DFT results

Compound, Case, Theory, Remark, Result
polar o-HfO2 with 6.25% of the cations replaced by Li and 4.69% of the O sites left vacant as compensation, "stress-free, one quasi-random Hf30Li2O61 cell, single domain, axis 1 the long one and 3 along the polarization as counted from fluorite", HSE06, not checked against measurements, 33 component of the piezoelectric stress tensor e -0.46 C m⁻²; 31 component of the piezoelectric stress tensor e -0.07 C m⁻²; 32 component of the piezoelectric stress tensor e -1.11 C m⁻²; 15 component of the piezoelectric stress tensor e 0.15 C m⁻²; 24 component of the piezoelectric stress tensor e 0.68 C m⁻²
hexagonal wurtzite AlN with 2.08% anion-site As doping, "stress-free, Al48N47As cell, single domain", r2SCAN, not checked against measurements, "33 component of the piezoelectric stress tensor e 1.48 C m⁻²; 31 component of the piezoelectric stress tensor e -0.56 C m⁻²; 15 component of the piezoelectric stress tensor e -0.29 C m⁻²; piezoelectric stress constant e31,f of a clamped thin film -0.97 C m⁻²"
"Mg,W-codoped polar orthorhombic HfO2 (Pca2₁) with 3.12% Mg and 3.12% W on the cation sites", "stress-free, one quasi-random Hf30MgWO64 cell, single domain, axis 1 the long one and 3 along the polarization as counted from fluorite", r2SCAN, not checked against measurements, 33 component of the piezoelectric stress tensor e -1.38 C m⁻²; 31 component of the piezoelectric stress tensor e -2.31 C m⁻²; 32 component of the piezoelectric stress tensor e -1.55 C m⁻²; 15 component of the piezoelectric stress tensor e -0.37 C m⁻²; 24 component of the piezoelectric stress tensor e 0.61 C m⁻²
polar o-ZrO2 co-doped with cation-site Y (6.25%) and anion-site Cl (3.12%), "stress-free, one quasi-random Zr30Y2O62Cl2 cell, single domain, axis 1 the long one and 3 along the polarization as counted from fluorite", LDA, not checked against measurements, 33 component of the piezoelectric stress tensor e -2.06 C m⁻²; 31 component of the piezoelectric stress tensor e -1.23 C m⁻²; 32 component of the piezoelectric stress tensor e -1.85 C m⁻²; 15 component of the piezoelectric stress tensor e -0.18 C m⁻²; 24 component of the piezoelectric stress tensor e 0.70 C m⁻²
gallium-doped wurtzite Zn0.67Mg0.33O (8.33% of the cation sites) with 4.17% compensating cation vacancies, "stress-free, one quasi-random Zn26Mg16Ga4O48 cell, single domain", r2SCAN, not checked against measurements, "33 component of the piezoelectric stress tensor e 1.69 C m⁻²; 31 component of the piezoelectric stress tensor e -0.59 C m⁻²; 15 component of the piezoelectric stress tensor e -0.42 C m⁻²; piezoelectric stress constant e31,f of a clamped thin film -1.67 C m⁻²"